DFT results

compound	symmetry	case	functional	remark	result	experiment
Ag4GeS6Si	Cm, #8	-	SCAN	-	onset of strong absorption (10 per μm) 2.139 eV; reflectance at 589 nm 26.45 %; refractive index at 589 nm 3.053; extinction coefficient at 589 nm 0.421; refractive index at 193 nm 2.238; extinction coefficient at 193 nm 1.400	-
AgLaO8S2	P-3m1, #164	-	SCAN+rVV10	-	onset of strong absorption (10 per μm) 5.816 eV; reflectance at 589 nm 7.084 %; refractive index at 589 nm 1.725; extinction coefficient at 589 nm 0.000; refractive index at 193 nm 1.961; extinction coefficient at 193 nm 0.287	-
BaN2Si	I-42d, #122	-	r2SCAN	-	onset of strong absorption (10 per μm) 3.190 eV; reflectance at 589 nm 18.38 %; refractive index at 589 nm 2.501; extinction coefficient at 589 nm 0.000; refractive index at 193 nm 2.594; extinction coefficient at 193 nm 1.306	-
PRhS	P2_13, #198	-	HSE06	-	onset of strong absorption (10 per μm) 2.722 eV; reflectance at 589 nm 35.95 %; refractive index at 589 nm 3.994; refractive index at 193 nm 2.096; extinction coefficient at 193 nm 2.170	-
Ag2O6TeZn2	C2/m, #12	-	r2SCAN	-	onset of strong absorption (10 per μm) 3.833 eV; reflectance at 589 nm 13.00 %; refractive index at 589 nm 2.128; extinction coefficient at 589 nm 0.013; refractive index at 193 nm 1.759; extinction coefficient at 193 nm 0.914	-
FrLiAg2S2	C2/m	-	r2SCAN	-	onset of strong absorption (10 per μm) 3.027 eV; reflectance at 589 nm 14.30 %; refractive index at 589 nm 2.216; extinction coefficient at 589 nm 0.000; refractive index at 193 nm 1.299; extinction coefficient at 193 nm 0.784	-
Sc4C3	I-43d	-	TASK	-	onset of strong absorption (10 per μm) 1.638 eV; reflectance at 589 nm 41.30 %; refractive index at 589 nm 4.335; extinction coefficient at 589 nm 1.038; refractive index at 193 nm 2.205; extinction coefficient at 193 nm 1.547	-
CdHf2MgO10Ti2	Cm, #8	-	TASK	-	onset of strong absorption (10 per μm) 4.366 eV; reflectance at 589 nm 11.15 %; refractive index at 589 nm 2.003; extinction coefficient at 589 nm 0.000; refractive index at 193 nm 2.135; extinction coefficient at 193 nm 0.520	-
Al4CdSb4Se	Cm, #8	-	TM	-	onset of strong absorption (10 per μm) 2.341 eV; reflectance at 589 nm 36.52 %; refractive index at 589 nm 4.045; extinction coefficient at 589 nm 0.182; refractive index at 193 nm 0.913; extinction coefficient at 193 nm 2.133	-
N2STe2Y4	C2/m, #12	-	DD-r2SCANH	-	onset of strong absorption (10 per μm) 3.357 eV; reflectance at 589 nm 23.06 %; refractive index at 589 nm 2.847; extinction coefficient at 589 nm 0.037; refractive index at 193 nm 2.301; extinction coefficient at 193 nm 1.850	-
Bi4CaLi8Sr	P2/m, #10	-	HSE06	-	onset of strong absorption (10 per μm) 2.089 eV; reflectance at 589 nm 40.80 %; refractive index at 589 nm 4.479; extinction coefficient at 589 nm 0.493; refractive index at 193 nm 0.850; extinction coefficient at 193 nm 2.023	-
Sc4SiGe3O14	R-3m	-	HSE06	-	onset of strong absorption (10 per μm) 6.342 eV; reflectance at 589 nm 10.91 %; refractive index at 589 nm 1.987; extinction coefficient at 589 nm 0.000; refractive index at 193 nm 2.642; extinction coefficient at 193 nm 0.176	-
Al3GeNbO14SiSr3	P3, #143	-	HSE06	-	onset of strong absorption (10 per μm) 5.642 eV; reflectance at 589 nm 7.680 %; refractive index at 589 nm 1.767; extinction coefficient at 589 nm 0.000; refractive index at 193 nm 1.969; extinction coefficient at 193 nm 0.406	-
GeMoSi	P3_212, #153	-	rSCAN	-	onset of strong absorption (10 per μm) 1.099 eV; reflectance at 589 nm 52.92 %; refractive index at 193 nm 2.299; extinction coefficient at 193 nm 3.630	-
ordered Ga0.25Al0.75P	Pmm2, #25	neutral Al_{Ga} center, biaxially strained by -0.75% in the (100) plane ({110} in cubic notation), cell of 32 atoms	PBEsol	-	onset of strong absorption (10 per μm) 3.143 eV; reflectance at 589 nm 30.09 %; refractive index at 589 nm 3.430; extinction coefficient at 589 nm 0.007; refractive index at 193 nm 1.003; extinction coefficient at 193 nm 2.618	-
BeO	P4_2/mnm, #136	-	mBJ	-	onset of strong absorption (10 per μm) 10.07 eV; reflectance at 589 nm 4.959 %; refractive index at 589 nm 1.573; extinction coefficient at 589 nm 0.000; refractive index at 193 nm 1.655; extinction coefficient at 193 nm 0.000	BeO (hexagonal, P63mc): refractive index 1.719 (293 K)
AgLi2PSe4	I-42m, #121	-	r2SCAN+D4	-	onset of strong absorption (10 per μm) 2.297 eV; reflectance at 589 nm 26.20 %; refractive index at 589 nm 3.094; extinction coefficient at 589 nm 0.096; refractive index at 193 nm 2.238; extinction coefficient at 193 nm 0.960	-
Ca9Te2SeC9	P-62m	-	r2SCAN	-	onset of strong absorption (10 per μm) 2.249 eV; reflectance at 589 nm 26.88 %; refractive index at 589 nm 3.151; extinction coefficient at 589 nm 0.089; refractive index at 193 nm 1.963; extinction coefficient at 193 nm 1.750	-
YGa3Al2N6	P2	-	r2SCAN	-	onset of strong absorption (10 per μm) 3.995 eV; reflectance at 589 nm 17.35 %; refractive index at 589 nm 2.428; extinction coefficient at 589 nm 0.000; refractive index at 193 nm 2.826; extinction coefficient at 193 nm 1.431	-
Lu4O2S2Te3	C2, #5	-	r2SCAN	doubtful: the k-mesh, or the interpolation on it, may be too coarse	onset of strong absorption (10 per μm) 1.399 eV; reflectance at 589 nm 22.92 %; refractive index at 589 nm 2.597; extinction coefficient at 589 nm 0.734	-
NbO8Sr3Ta	R3m, #160	-	r2SCAN	-	onset of strong absorption (10 per μm) 5.710 eV; reflectance at 589 nm 10.58 %; refractive index at 589 nm 1.964; extinction coefficient at 589 nm 0.000; refractive index at 193 nm 2.573	-
HfO6Pb2Zr	R-3, #148	-	TASK	-	onset of strong absorption (10 per μm) 4.615 eV; reflectance at 589 nm 15.05 %; refractive index at 589 nm 2.268; extinction coefficient at 589 nm 0.000; refractive index at 193 nm 2.890; extinction coefficient at 193 nm 1.430	-
orthorhombic perovskite O3SrZr	Pnma, #62	-	rSCAN	-	onset of strong absorption (10 per μm) 4.767 eV; reflectance at 589 nm 12.78 %; refractive index at 589 nm 2.113; extinction coefficient at 589 nm 0.000; refractive index at 193 nm 2.445; extinction coefficient at 193 nm 1.057	-
FeIn3	P4_2/mnm, #136	-	TM	-	onset of strong absorption (10 per μm) 0.661 eV; reflectance at 589 nm 54.06 %; refractive index at 589 nm 5.610; extinction coefficient at 589 nm 2.270; refractive index at 193 nm 0.501; extinction coefficient at 193 nm 2.256	-
Be3Ge4MgP8	C2, #5	-	evGW@r2SCAN	-	onset of strong absorption (10 per μm) 3.062 eV; reflectance at 589 nm 28.58 %; refractive index at 589 nm 3.297; extinction coefficient at 589 nm 0.005; refractive index at 193 nm 2.119; extinction coefficient at 193 nm 2.937	-
Ir4As4Te3Se	R3	-	HLE16	-	onset of strong absorption (10 per μm) 1.387 eV; reflectance at 589 nm 52.87 %; refractive index at 589 nm 5.184; extinction coefficient at 589 nm 2.398; refractive index at 193 nm 1.631; extinction coefficient at 193 nm 2.333	-
Be2Si2NAs3	C2	-	r2SCAN	-	onset of strong absorption (10 per μm) 2.544 eV; reflectance at 589 nm 32.38 %; refractive index at 589 nm 3.638; extinction coefficient at 589 nm 0.100; refractive index at 193 nm 1.938; extinction coefficient at 193 nm 2.701	-
ordered Al0.5Ga3.5C3	Pm, #6	-	HLE16	-	onset of strong absorption (10 per μm) 2.617 eV; reflectance at 589 nm 31.17 %; refractive index at 589 nm 3.521; extinction coefficient at 589 nm 0.156; refractive index at 193 nm 2.540; extinction coefficient at 193 nm 2.097	-
SbAs5S3Se6	Cm	-	r2SCAN+D3(BJ)	-	onset of strong absorption (10 per μm) 1.270 eV; reflectance at 589 nm 55.32 %; refractive index at 589 nm 5.367; extinction coefficient at 589 nm 2.740; refractive index at 193 nm 0.783; extinction coefficient at 193 nm 1.628	-
Bi3Ir4SbSe4	R3, #146	-	PBEsol	-	onset of strong absorption (10 per μm) 1.289 eV; reflectance at 589 nm 51.77 %; refractive index at 589 nm 4.642; extinction coefficient at 589 nm 2.582; refractive index at 193 nm 1.485; extinction coefficient at 193 nm 2.406	-
ordered SrTe1.5Se1.5	Cm, #8	-	HSE06	-	onset of strong absorption (10 per μm) 2.160 eV; reflectance at 589 nm 37.10 %; refractive index at 589 nm 4.081; extinction coefficient at 589 nm 0.369; refractive index at 193 nm 1.718; extinction coefficient at 193 nm 1.801	-
Al4CdP4S	Cm, #8	-	r2SCAN0	-	onset of strong absorption (10 per μm) 4.810 eV; reflectance at 589 nm 19.36 %; refractive index at 589 nm 2.571; extinction coefficient at 589 nm 0.000; refractive index at 193 nm 3.548; extinction coefficient at 193 nm 2.856	-